An O atom (bonded to 1 Ga and 3 Zn; 2.86 Å from the defect) at an O vacancy holding one H (charge +1; as H on metal; the missing O was bonded to 4 Zn; nearest metals Zn at 1.9 Å, Zn at 2.0 Å, Zn at 2.0 Å, Zn at 2.4 Å and Zn at 3.1 Å) in amorphous oxide of Ga and Zn in the atomic ratio 1:5 was studied in LAK on r2SCAN geometries (remark: such values missed their lab check; a learned potential made the glass), where its C_Q(¹⁷O) equals 3.11 MHz.
Within LAK on r2SCAN geometries, an O atom (bonded to 1 In and 3 Zn; 1.96 Å from the defect) at interstitial H (charge +1; as a hydroxyl; nearest metals Zn at 2.3 Å, Zn at 2.5 Å, Zn at 2.5 Å, Zn at 2.5 Å and In at 2.6 Å) in amorphous oxide of In and Zn in the atomic ratio 1:3 (remark: such values missed their lab check; a learned potential made the glass) is found to have a C_Q(¹⁷O) of 0.99 MHz.
An O atom (bonded to 1 In and 3 Zn; 1.69 Å from the defect) at interstitial H (charge +1; as a hydroxyl; nearest metals Zn at 2.4 Å, Zn at 2.4 Å, Zn at 2.5 Å, Zn at 2.6 Å and Zn at 2.7 Å) in amorphous oxide of In and Zn in the atomic ratio 1:5 was studied in LAK on r2SCAN geometries (remark: such values missed their lab check; a learned potential made the glass; includes a lasting rearrangement of the glass), where its C_Q(¹⁷O) equals 0.76 MHz.
Within r²SCAN, an O atom (bonded to 1 Ga and 2 Zn; 3.71 Å from the defect) at interstitial H (charge +1; as a hydroxyl; nearest metals Ga at 2.5 Å, In at 2.7 Å, Ga at 2.9 Å, In at 3.1 Å and Zn at 3.1 Å) in melt-quenched amorphous InGaZnO$_4$ (quench rate 3 K/ps) (remark: such values missed their lab check; a learned potential made the glass) is found to have a C_Q(¹⁷O) of 3.34 MHz and an EFG tensor asymmetry of 0.26.
Within r²SCAN, an O atom (bonded to 2 In and 3 Zn; to 2 In and 2 Zn without the defect; 3.61 Å from the defect) at an O vacancy holding two H (charge 0; as two H on metals; the missing O was bonded to 1 In and 3 Zn; nearest metals Zn at 1.9 Å, Zn at 2.0 Å, In at 2.1 Å, Zn at 2.7 Å and Zn at 2.9 Å) in amorphous oxide of In and Zn in the atomic ratio 1:2 (remark: such values missed their lab check; a learned potential made the glass) is found to have a C_Q(¹⁷O) of -2.12 MHz and an EFG tensor asymmetry of 0.52.
Within LAK on r2SCAN geometries, an O atom (bonded to 2 In, 1 Ga and 1 Zn at 1.89 to 2.32 Å) in amorphous indium gallium zinc oxide with an atomic ratio of In:Ga:Zn = 1:2:1 (quenched sample no. 7, free of defects) (remark: such values missed their lab check; a learned potential made the glass) is found to have a C_Q(¹⁷O) of 2.76 MHz.
Within r²SCAN, an O atom (bonded to 2 In and 2 Zn; 2.90 Å from the defect) at interstitial H (charge +1; as a hydroxyl; nearest metals In at 2.7 Å, In at 2.8 Å, Zn at 2.8 Å, In at 2.9 Å and In at 3.1 Å) in amorphous oxide of In and Zn in the atomic ratio 2:1 (remark: such values missed their lab check; a learned potential made the glass) is found to have a C_Q(¹⁷O) of 2.29 MHz and an EFG tensor asymmetry of 0.81.
An O atom (bonded to 3 Ga; 3.74 Å from the defect) at an O vacancy with one H 2.0 Å away (charge -1; as H on metal; the missing O was bonded to 1 In and 2 Ga; the metals nearest to the vacant site are In at 1.5 Å, Ga at 2.0 Å, Ga at 2.6 Å, Zn at 3.3 Å and Ga at 3.4 Å) in amorphous In-Ga-Zn oxide (In:Ga:Zn = 2:3:1) was studied in LAK on r2SCAN geometries (remark: such values missed their lab check; a learned potential made the glass; it may ionize in a larger cell; metals trap two of the electrons, and in HSE06 such forms are almost never as stable as charge +1), where its C_Q(¹⁷O) equals 4.49 MHz.